DFT results

## AgMnP2Se6 (C2, monoclinic)
r²SCAN+rVV10 results
ρ: 4.93 g cm⁻³
energy above the convex hull of competing phases: -10 meV atom⁻¹
cohesive energy: 3.31 eV/atom
density of states at the Fermi level: 0.39 per eV per atom

## copper chromium thiophosphate (CuCrP2S6) (Cc, monoclinic)
DFT (PBE) results
ρ: 2.68 g cm⁻³
energy above the convex hull of competing phases: 8 meV atom⁻¹
cohesive energy: 3.65 eV/atom

## yttrium magnesium arsenide Y2MgAs2 (P4/mbm, tetragonal)
DFT (PBE) results
ρ: 5.15 g cm⁻³
cohesive energy: 4.29 eV/atom
density of states at the Fermi level: 0.11 per eV per atom

## lanthanum copper oxide LaCuO2 (Pnnm, orthorhombic)
DFT (PBE) results
ρ: 6.04 g cm⁻³
energy above the convex hull of competing phases: 88 meV atom⁻¹
cohesive energy: 5.73 eV/atom

## Na3Mn2Sb3O12 (R3, rhombohedral)
r²SCAN+U results
ρ: 4.98 g cm⁻³
energy above the convex hull of competing phases: 49 meV atom⁻¹

## lithium magnesium titanium oxide Li2MgTiO4 (Pna2_1, orthorhombic)
r2SCAN meta-GGA results
ρ: 2.80 g cm⁻³
cohesive energy: 5.46 eV/atom

## CuCr2S4 (P21/c)
DFT (PBE) results
ρ: 4.39 g cm⁻³
energy above the convex hull of competing phases: 406 meV atom⁻¹
cohesive energy: 3.67 eV/atom
density of states at the Fermi level: 0.16 per eV per atom

## La3Pd3AsP2 (P6_3/mmc, hexagonal)
r2SCAN meta-GGA results
ρ: 7.46 g cm⁻³
energy above the convex hull of competing phases: 6 meV atom⁻¹
cohesive energy: 5.17 eV/atom
density of states at the Fermi level: 0.15 per eV per atom

## elemental bismuth (Bi) (C2/m, monoclinic)
r²SCAN+rVV10 results
ρ: 10.47 g cm⁻³
energy above the convex hull of competing phases: 66 meV atom⁻¹
cohesive energy: 2.48 eV/atom
density of states at the Fermi level: 0.51 per eV per atom
experiment: Bi (R-3m): cohesive energy = 209.6 kJ/mol (enthalpy of atomisation); Bi (native bismuth, R-3m): density = 9.8 g/cm³

## zirconium tantalum boride Zr2TaB6 (P6/mmm, hexagonal)
r2SCAN meta-GGA results
ρ: 8.03 g cm⁻³
energy above the convex hull of competing phases: 4 meV atom⁻¹
cohesive energy: 7.22 eV/atom
density of states at the Fermi level: 0.20 per eV per atom

## holmium oxide chloride (HoOCl) (R-3m, rhombohedral)
r²SCAN+rVV10 results
ρ: 6.39 g cm⁻³
energy above the convex hull of competing phases: -116 meV atom⁻¹

## intermetallic La2Ni3Ir (R-3m, rhombohedral)
r2SCAN meta-GGA results
ρ: 10.57 g cm⁻³
energy above the convex hull of competing phases: 18 meV atom⁻¹
cohesive energy: 5.25 eV/atom
density of states at the Fermi level: 0.71 per eV per atom